Simulation summary

compound & system & theory & maximum restoring force on AlO [eV/Å] & upward displacement of the AlO at maximum restoring force [Å] & ejection angle from the surface normal as the AlO clears the surface [degrees] & lateral KE of the ejected AlO as it comes clear [eV] & internal kinetic energy E_kin,int of AlO on clearing the surface [eV] & slab kinetic energy as AlO clears the surface [eV] \\
\hline
initially bare Al(111), then modified (added O: 3.6 per nm²) & recoil ejection of AlO from the surface, kick along the outward normal to the group AlO as a whole with ligands that it shared with its neighbours, which has 6 Al-Al, 1 Al-O and 2 O-Al bonds to the surface and whose Al lies 0.61 Å below the highest atom, 0.83 nm² cell at 0 K, one trajectory after a recoil of 12.33 eV & r2SCAN molecular dynamics & 3.53 & 1.44 & 33 & 0.40 & 1.07 & 0.68 \\